First-principles data

Q: What does HSE06+D3(BJ) give for NbMo$_2$Se$_4$Te$_2$ (P-6m2)?
A: The density of states within about 0.2 eV of the Fermi level is 0.110 states/eV per atom, the spin polarisation near the Fermi level is -15.04 % and the largest spin moment on one atom is 0.400 μB.

Q: What does TASK give for Cs2InH5 (P4/mmm) (+2% uniaxial strain along [110], other dimensions held)?
A: The calculated smallest direct gap is 3.736 eV.

Task: estimate the PET-OMat-S (machine-learned potential) result for BaCu$_4$P$_2$ (R-3m).
Answer: bulk modulus 86 GPa

Task: estimate the PBEsol result for Hf$_4$Si$_5$Ge$_3$ (Cm) (remark: without LO-TO splitting).
Answer: highest zone-center phonon 388 cm-1

Task: estimate the PET-OMat-S (machine-learned potential) result for Ni4Pd3 (I4/mmm).
Answer: formation energy 0.02 eV/atom

Task: estimate the MACE-MPA-0+D3(BJ) (machine-learned potential) result for Mg$_2$NaAlSe$_4$ (I-42m) (remark: doubtful: it relaxed to a cell whose proportions differ from the given one's by over 8%; without LO-TO splitting).
Answer: highest zone-center phonon 368 cm-1

Q: What does PBEsol give for MnCo$_3$Te$_2$Se$_2$ (Cmm2)?
A: The magnetic moment is 0.24 μB/atom.

Q: What does RS-DDH give for Sc$_4$SiGeO$_{10}$ (I-4m2) (+4.5% shear, axes [110] and [001])?
A: The calculated smallest direct gap is 5.384 eV.

Q: What does HSE06 give for In$_3$Sb$_2$As (I4/mmm) (-0.8% [110] uniaxial strain)?
A: The calculated band gap is 0.00 eV.

Task: estimate the PET-OMat-S (machine-learned potential) result for CaNi$_3$SiGe$_3$O$_{12}$ (R-3).
Answer: volume 9.6 Å³/atom

Task: estimate the PBEsol result for CuNi$_2$AuIn$_2$ (Cmmm).
Answer: volume 16.9 Å³/atom

Task: estimate the r2SCAN result for half-Heusler YNiBi (F-43m) (+1% biaxial strain in the (001) plane).
Answer: energy relative to the unstrained cell 2.639 meV/atom and mean in-plane stress, positive in tension 1.942 GPa

Q: What does SOGGA give for CaCuAuSn$_2$ (Cm)?
A: The density of states within about 0.4 eV of the Fermi level is 0.381 states/eV per atom.

Task: estimate the HLE16 result for C$_{20}$H$_{16}$ (P-1) (remark: doubtful).
Answer: hole mass (harmonic mean over directions) 4.793 m_e

Task: estimate the vdW-DF-C09 result for CaZnSSe (P6$_3$mc).
Answer: hole mass (harmonic mean over directions) 0.469 m_e

Task: estimate the PBEsol result for chalcopyrite MgSiAs2 (I-42d) (+2.25% shear strain between [100] and [001]).
Answer: median energy of the optical transitions 3.854 eV, energy relative to the unstrained cell 1.517 meV/atom and shear stress 0.923 GPa